First-principles data

When Sr4Ge3N2 [P21/m] is calculated with r2SCAN+rVV10, from the Fermi surface, the mean plasma frequency is 1.95 eV. We ran HSE06 on rhombohedral TiNb3O6 [R-3] and found that its computed band gap is 1.4 eV. We ran r2SCAN on rhombohedral Zr3TiN4 [R-3m] and found that its spread of the superconducting gap over the Fermi surface in r2SCAN, with any correction for spin-orbit coupling is 34 %, its London penetration depth without defects in r2SCAN, with any correction for spin-orbit coupling is 38 nm, its coherence length without defects in r2SCAN, with any correction for spin-orbit coupling is 43 nm, its product of λ and the phonons' mean square energy in r2SCAN, with any correction for spin-orbit coupling is 1166 meV² and its logarithmic mean energy of the phonons that couple in r2SCAN, with any correction for spin-orbit coupling is 29.1 meV. When Pd3TeSe3 [R3m] is calculated with rev-vdW-DF2, the density is 7.92 g/cm³, the energy above competing phases is 49 meV/atom and the states at Fermi level is 0.40 per eV per atom.